{"compound": "MgZnIn4O8", "space_group": "F-43m", "method": "MACE-MPA-0 (machine-learned potential)", "Hill shear modulus [GPa]": 55.33, "polycrystalline Young's modulus (Hill) [GPa]": 145.3, "elastic tensor component C11 [GPa]": 183.8, "elastic tensor component C12 [GPa]": 102.8, "elastic tensor component C44 [GPa]": 68.17, "Poisson's ratio (Voigt–Reuss–Hill average)": 0.313}
{"compound": "GeSb2Se4", "space_group": "R-3m, #166", "method": "vdW-DF-C09", "remark": "doubtful", "density of electronic states g(E) within roughly 0.2 eV on either side of the Fermi level [states/eV per atom]": 0.339}
{"compound": "Li4SO", "space_group": "P4/mmm", "method": "PET-OMat-S+D3(BJ) (machine-learned potential)", "V/N [Å^3/atom]": 10.9}
{"compound": "(11-20)-oriented α-LiAlO2 surface", "space_group": "R-3m, #166", "system": "8.4 Å film", "method": "CHGNet 0.3.0 (machine-learned potential)", "surface energy per unit area [J m⁻²]": 1.46}